DFT results

With vdW-DF2, we obtain for InAlSn4N2 (space group P-6m2) a calculated VBM–CBM gap of 0.00 eV.

Calculations on lithium metaantimonate (space group R-3) (in the LiBiO₃ lattice) with DFT-PBEsol yield a calculated VBM–CBM gap of 2.16 eV.

With DFT-HSE06, we obtain for Ca2HfZrO6 (space group Fm-3m) a calculated VBM–CBM gap of 5.09 eV.

Calculations on a sheet of SnGeS4 with DFT-PBE yield a calculated VBM–CBM gap of 1.01 eV.

With rVV10, we obtain for Ge₂C₃ (space group R-3m) (pressurized to 4.5 GPa) a calculated VBM–CBM gap of 0.00 eV.

With GW (G0W0 from PBEsol), we obtain for GeSi3 (space group P-4m2) (-1.5% biaxial strain in the (100) plane) a calculated VBM–CBM gap of 0.71 eV.

With optB88-vdW, we obtain for HfGeSi₄N₈ (space group R3m) ((10-10) in-plane biaxial strain of -2%) a calculated VBM–CBM gap of 1.65 eV.

With GW (G0W0 from PBE), we obtain for InAl₂P₃ (space group P3m1) a calculated VBM–CBM gap of 1.94 eV.

With DFT-r2SCAN, we obtain for MoRu3 (space group P-6m2) (+3% uniaxial strain along [11-20]) a calculated VBM–CBM gap of 0.00 eV.

With PBE+U, we obtain for CdNiO₂ (space group R-3m) a calculated VBM–CBM gap of 0.52 eV.

With HSE06@PBE, we obtain for Cs2SnF6 (space group P-3m1) a calculated VBM–CBM gap of 7.91 eV.

With DFT (LDA), we obtain for a two-dimensional crystal of tungsten(IV) telluride (biaxial in-plane strain ε = -1.5%) a calculated VBM–CBM gap of 1.21 eV.